First-principles data

stannous selenide, two-dimensional (2D) nanosheet, in-plane εxx = εyy = +4.8% by PBE → ionisation energy 4.93 eV
NiSbS3, two-dimensional (2D) nanosheet by revPBE → ionisation energy 4.88 eV
CAsH6F, two-dimensional (2D) nanosheet by r²SCAN (remark: doubtful) → ionisation energy 6.87 eV
zirconium(IV) selenide, two-dimensional (2D) nanosheet by HSE06 → ionisation energy 6.04 eV
arsenous iodide, two-dimensional (2D) nanosheet, in-plane εxx = εyy = +2% by HSE06@PBE → ionisation energy 6.63 eV
divanadium pentoxide, two-dimensional (2D) nanosheet by revPBE → ionisation energy 8.50 eV
Ge2SeTe, two-dimensional (2D) nanosheet, in-plane εxx = εyy = +0.5% by HSE06@PBE → ionisation energy 4.41 eV
magnesium diiodide, two-dimensional (2D) nanosheet by AM05 → ionisation energy 6.37 eV
Bi2SeTe2, two-dimensional (2D) nanosheet, uniaxial strain of -1% in the sheet plane, transverse to the shortest primitive vector by PBEsol (remark: doubtful: the k-points may have missed a band edge, or a crossing of bands) → ionisation energy 5.91 eV
MoSeTe, two-dimensional (2D) nanosheet, uniaxial strain of +1.5% in the sheet plane, transverse to the shortest primitive vector by PBEsol (remark: doubtful) → ionisation energy 5.56 eV
GeSSe, two-dimensional (2D) nanosheet, using the SnSSe cell parameters by PBE (remark: doubtful) → ionisation energy 6.34 eV
GST-124, two-dimensional (2D) nanosheet, in-plane εxx = εyy = +0.75% by PBEsol (remark: doubtful) → ionisation energy 5.12 eV
gallium monosulfide, two-dimensional (2D) nanosheet, using the GaSe cell parameters by PBE → ionisation energy 6.08 eV
Mo2SSe3, sheet, +3.2% uniaxial strain along a shortest lattice vector by PBEsol (remark: doubtful) → ionisation energy 5.38 eV
Sb2Te2Se, two-dimensional (2D) nanosheet by PBE → ionisation energy 4.94 eV
W2MoS3Se3, two-dimensional (2D) nanosheet by PBE (remark: doubtful) → ionisation energy 5.31 eV
InGaSeTe, sheet by SCAN (remark: doubtful) → ionisation energy 5.06 eV
InGaS2, two-dimensional (2D) nanosheet by PBE (remark: doubtful) → ionisation energy 6.23 eV
KI, sheet, on the lattice of TlI by LDA → ionisation energy 5.79 eV
GaSbSe2Te, two-dimensional (2D) nanosheet, in-plane εxx = εyy = +3% by HSE06@PBE (remark: doubtful) → ionisation energy 5.74 eV
P2Se3, sheet by PBEsol → ionisation energy 5.41 eV
SnGeTe2, two-dimensional (2D) nanosheet, in-plane εxx = εyy = +4% by HSE06 (remark: doubtful) → ionisation energy 4.62 eV
Bi3InTe6, sheet by HSE06@PBE (remark: doubtful) → ionisation energy 5.60 eV
Bi3GaSe3Te3, two-dimensional (2D) nanosheet by PBE (remark: doubtful) → ionisation energy 5.49 eV
ZrSSe, two-dimensional (2D) nanosheet, in-plane εxx = εyy = +3% by optB88-vdW (remark: doubtful) → ionisation energy 6.24 eV
MoSSe, two-dimensional (2D) nanosheet, uniaxial strain of -0.75% in the sheet plane, transverse to the shortest primitive vector by PBE (remark: doubtful) → ionisation energy 6.00 eV
W2ZrS3Se3, two-dimensional (2D) nanosheet by PBE (remark: doubtful) → ionisation energy 5.64 eV
MnBi2Se4, two-dimensional (2D) nanosheet by r²SCAN → ionisation energy 5.54 eV
HfSe2, sheet, +0.8% biaxial strain in its plane by LDA → ionisation energy 5.66 eV
WSSe, two-dimensional (2D) nanosheet, in-plane εxx = εyy = +1% by HSE03 (remark: doubtful) → ionisation energy 5.38 eV
MoO3, sheet, +1.5% biaxial strain in its plane by PBEsol → ionisation energy 8.56 eV
LaLuGeI2, sheet, +1.2% biaxial strain in its plane by PBE (remark: doubtful) → ionisation energy 4.58 eV